Computed values

monoclinic hafnium dioxide, point defect Sr_Hf, net magnetization 1 μB (q = -1), 0 μB (q = -2) | r²SCAN (remark: one charge is never the lowest (negative U); such values missed their lab check) | effective mode energy in charge state -1, one-dimensional -1/-2 configuration coordinate: 24 meV | lattice relaxation energy in charge state -2, starting from the relaxed structure of charge state -1: 1.40 eV | Huang–Rhys factor S for relaxation in charge state -2 from the geometry of charge state -1: 44 | effective mode energy in charge state -2, one-dimensional -1/-2 configuration coordinate: 27 meV | emission FWHM at 0 K for electron capture in charge state -1: 0.59 eV